First-principles data

Compound, Space group, Functional, Bulk modulus B0 [GPa]
tetragonal K4Na4Tl3InAl4F24, P-42m, r2SCAN+rVV10, 58
tetragonal CuCd2AlTe4, I-42m, r2SCAN+rVV10, 50
tetragonal Cs3Ca2F7, I4/mmm, r2SCAN meta-GGA, 43
orthorhombic Mg3In4, Cmmm, r2SCAN+rVV10, 48